DFT results

HSE gives hexagonal Rb2GeF6 (P63mc, hexagonal) a lattice constant a of 6.026 Å and a lattice constant c of 9.824 Å. When it is measured, a = 5.94, c = 9.63 Å (hexagonal, Rb2MnF6 type).
HSE predicts that Be substituting for Ge in A15 V3Ge (Pm-3n) (1 in 8) has a density of states within about 0.4 eV of the Fermi level of 0.931 states/eV per atom.
HSE gives WPd2Ag (P4/mmm, tetragonal) a density of states within about 0.2 eV of the Fermi level of 0.392 states/eV per atom and a mean Fermi velocity of 7.269 10⁵ m/s.
DFT-LDA predicts that Sc5In2Al (I4/mmm, tetragonal) has a density of states within about 0.4 eV of the Fermi level of 1.209 states/eV per atom.
HSE gives the Ag_Ir defect in D019 MoIr3 (1 in 18) a substitution energy of 2.49 eV.
DFT-LDA gives the (110) surface of Sc5Ag4Al (P4/mmm) (4.8 Å film) a density of states within about 0.2 eV of the Fermi level of 1.382 states/eV per atom.
r²SCAN predicts that the Se_V defect in scheelite-type ScVO4 (1 in 8) has a lattice constant a of 4.857 Å, a lattice constant c of 10.64 Å, a mean distance from the doped site to its 4 nearest neighbours of 1.653 Å and a change in volume per atom of 0.415 %.
AM05 predicts that the Y_Sc defect (site 4 of 4) in Sc4GaAl3N8 (Cm, monoclinic) (1 in 8) (remark: doubtful: it includes the strain energy of another functional's geometry) has a substitution energy of 0.75 eV.
r²SCAN predicts that the (101) surface of Mg4NbRh5 (P4/mmm) (12.2 Å film) has a work function of 3.73 eV.
HSE predicts that Ti substituting for Gd in GdTaO4 (P2/c) (1 in 4) (remark: doubtful) has a theoretical widest gap near the Fermi level of 2.859 eV.
r²SCAN predicts that Ba2AuGa3Al4 (P-4m2, tetragonal) has a density of states within about 0.4 eV of the Fermi level of 0.325 states/eV per atom.
PET-OMat-S+D3(BJ) (machine-learned potential) predicts that AgIn2AsTe2 (I-4m2) has a shear modulus (Hill average) of 15.70 GPa, a Young's modulus (Hill average) of 42.28 GPa, a Poisson's ratio (Hill average) of 0.347, a longitudinal speed of sound in a polycrystal of 3.390 km/s, a transverse speed of sound in a polycrystal of 1.642 km/s and an elastic Debye temperature of 173.5 K.